Task: estimate the r2SCAN result for hexagonal NaAgLiSb (P6_3mc) ((0001)-plane biaxial strain: +1%) (remark: without LO-TO splitting).
Answer: top zone-centre optical mode 314 cm^-1

Task: estimate the mBJ result for MnMgC2O6 (R-3).
Answer: maximum spin magnetic moment on a single atom 4.610 Bohr magnetons